Within LDA, Sr₃Te₂O₉ (R3̄c) is found to have a CBM effective mass of 0.38 m_e.